Simulation summary

Crystal; Functional; Remark; S(TS) − ΣS(isolated starting reactants) at 298 K and 1 bar for step 1 of 2 on the singlet path [J/(mol K)]; Zero-point correction to the barrier measured from the separated reactants for step 1 of 2 on the singlet pathway [kJ/mol]
gas-phase ligand exchange Ni(CH2CHCH2)Cp + Al(C2H5)3 → Ni(C2H5)Cp + Al(CH2CHCH2)(C2H5)2; ωB97X-D3(BJ); spin-contaminated; -199.8; 2.9